Simulation summary

Compound, Space group, System, Theory, Remark, E_form [eV]
Pt2PdAl, "Fmmm, #69", "neutral Pd on the Pt site (PdPt) (12-fold site), 32-atom cell, from the pure elements", r2SCAN+rVV10+SOC, -, 0.10
Sn4S6SeTe, "P3m1, #156", "neutral Se on the Sn site (SeSn) (site 4 of 4), 36-atom cell, from the pure elements", PET-OMAD-S (machine-learned potential), doubtful: it includes the strain energy of another functional's geometry, 2.07